{"compound": "orthorhombic AuCu2Sn", "space_group": "Ama2", "system": "(100) facet, d_slab = 6.5 Å", "method": "GGA-PBEsol", "density of states within about 0.2 eV of the Fermi level [states/eV per atom]": 0.395}
{"compound": "CoAuSe4", "space_group": "P21/c", "system": "(010) surface, 12.0 Å film", "method": "r²SCAN", "density of states within about 0.2 eV of the Fermi level [states/eV per atom]": 0.449, "spin polarisation near the Fermi level [%]": 0.14, "largest spin moment on one atom [μB]": 1.511}
{"compound": "orthorhombic Mo2C", "system": "(010) facet, d_slab = 6.1 Å", "method": "GGA-PBE", "density of states within about 0.2 eV of the Fermi level [states/eV per atom]": 0.781}
{"compound": "hexagonal IrCo", "space_group": "P63/mmc", "system": "(10-10) facet, d_slab = 4.6 Å", "method": "GGA-PBE", "remark": "not the ground state; doubtful", "density of states within about 0.2 eV of the Fermi level [states/eV per atom]": 1.517}
{"compound": "CdZnPF", "space_group": "P-6m2", "method": "LDA", "density of states within about 0.2 eV of the Fermi level [states/eV per atom]": 0.095}
{"compound": "hexagonal Ti3AgS3", "space_group": "P63/mmc", "system": "(0001) facet, d_slab = 8.9 Å", "method": "GGA-PBEsol", "density of states within about 0.2 eV of the Fermi level [states/eV per atom]": 0.794}
{"compound": "body-centered cubic W", "system": "(110) facet, d_slab = 11.2 Å", "method": "SCAN", "density of states within about 0.2 eV of the Fermi level [states/eV per atom]": 0.635}
{"compound": "rock-salt TiN", "space_group": "Fm-3m", "system": "(001) facet, d_slab = 10.5 Å", "method": "r²SCAN", "density of states within about 0.2 eV of the Fermi level [states/eV per atom]": 0.404}
{"compound": "TaWO4", "space_group": "Cmmm", "method": "GGA-PBE", "density of states within about 0.2 eV of the Fermi level [states/eV per atom]": 0.442}
{"compound": "tetragonal TiVMnFe", "space_group": "P4mm", "system": "(110) facet, d_slab = 4.1 Å", "method": "GGA-PBEsol", "remark": "doubtful", "density of states within about 0.2 eV of the Fermi level [states/eV per atom]": 1.345}
{"compound": "tetragonal PtBi2", "space_group": "I4/mmm", "system": "(100) facet, d_slab = 10.2 Å", "method": "WC", "density of states within about 0.2 eV of the Fermi level [states/eV per atom]": 0.271}
{"compound": "FeTaSe4", "space_group": "Cm", "system": "sheet, 2 layers", "method": "r2SCAN+rVV10", "remark": "doubtful", "density of states within about 0.2 eV of the Fermi level [states/eV per atom]": 0.238}